trigonal NbSnS3Se (No. 156), nitrogen on the sulfur site (site 6 of 6), 1 of 18 replaced by rVV10 => ΔE_sub 0.99 eV
HfSeTe (C2/m), sheet, 2 layers by r²SCAN => electron affinity (EA) 4.85 eV
orthorhombic Ga3AlPAs3 (No. 25), tin on the gallium site (next to 3 As and 1 P), 1 of 12 replaced by HSE06 => theoretical widest DOS gap near the Fermi level E_F 1.423 eV, theoretical energy gap between occupied and unoccupied states 0.000 eV
MgGeP2 (I-42d), V substituting for Mg, 1 in 8 by GGA-PBEsol => net spin magnetic moment per cell 3 Bohr magnetons, largest local magnetic moment (spin contribution) 2.010 Bohr magnetons